## orthorhombic SiTeO4 in Cmmm
DFT (r2SCAN) results
average electron effective mass: 0.96 m_e

## HgZn3Te4 in Cm
DFT-PBEsol results
average electron effective mass: 0.06 m_e

## anti-Ruddlesden–Popper Ca4As2O
TPSS results
average electron effective mass: 0.27 m_e

## anti-K2NiF4-type Ca4Sb2O
RPBE results
average electron effective mass: 0.23 m_e

## cubic perovskite CsCaF3 in Pm-3m, +3% biaxial strain in the (001) plane, other dimensions held
DFT-PBE results
average electron effective mass: 0.47 m_e

## monoclinic ordered Sn0.2Ge0.8Se0.2Te0.8 in Cm, -3% biaxial strain in (100), no Poisson relaxation
rVV10 results
average electron effective mass: 0.29 m_e

## α-Ge3N4, uniaxial strain ∥ [0001]: +3.6%
PBE+D3(BJ) results
average electron effective mass: 0.25 m_e

## rhombohedral ordered Mg0.5Zn0.5GeO3 in R3
DFT-PBEsol results
average electron effective mass: 0.28 m_e

## monoclinic ordered Ga0.75Al0.25N in Cm, +3% biaxial strain in (100), no Poisson relaxation
DFT (LDA) results
average electron effective mass: 0.19 m_e

## rhombohedral TlScSe2 in R-3m
DFT-PBE results
remark: doubtful
average electron effective mass: 0.85 m_e

## hexagonal ordered W0.5Mo0.5SSe in P-6m2
DFT (LDA) results
average electron effective mass: 0.49 m_e

## tetragonal PbSrSn2O6 in P4/mmm
SCAN results
average electron effective mass: 0.26 m_e

## monoclinic Ba2LaNbO6 in C2/m, -1% biaxial strain parallel to (001)
DFT-PBEsol results
average electron effective mass: 0.79 m_e

## tetragonal YNbO4 in P-4m2, at a pressure of 15 GPa
SCAN results
remark: doubtful
average electron effective mass: 0.66 m_e

## Ba3ZrTi2O9 in Cmmm, +1.6% uniaxial strain along [100]
DFT-PBE results
remark: doubtful: the result may have an error that comes from the set-up or the analysis
average electron effective mass: 0.67 m_e

## hexagonal GaBP2 in P-6m2
rSCAN results
average electron effective mass: 0.36 m_e

## YScInN3 in Pmmm
DFT-PBE results
average electron effective mass: 0.34 m_e

## rhombohedral ordered Na0.5Li0.5NbO3 in R3, -1.2% biaxial strain parallel to (0001)
GLLB-SC results
remark: doubtful
average electron effective mass: 1.73 m_e

## RbLuTi2O6 in Amm2
DFT-PBEsol results
average electron effective mass: 2.77 m_e

## monoclinic Sr4ScNbS8 in C2/m
DFT-PBE results
remark: doubtful: the gap is so narrow that the bands may be inverted
average electron effective mass: 0.28 m_e

## cubic BaTiO3, +1.5% biaxial strain parallel to (001)
optB86b-vdW results
average electron effective mass: 0.60 m_e
observed: unstrained BaTiO3 (P4mm): electron mass 6.5 m_e

## ordered W0.5Mo0.5S1.25Se0.75, sheet
DFT (r2SCAN) results
average electron effective mass: 0.40 m_e

## tetragonal ordered In0.2Ga0.8P in I-4m2
revPBE+D3(BJ) results
average electron effective mass: 0.15 m_e

## trigonal Ga3PAs2 in P3m1, +0.75% [0001]/[1-100] shear strain
DFT-PBE results
average electron effective mass: 0.04 m_e